r²SCAN+rVV10 gives SnCl4 adsorbed on Si(100)-(2×1):Cl with one Cl per dimer atom (1.18 nm² periodic slab model) a shortest distance from the molecule's Sn to the surface's Cl of 3.75 Å.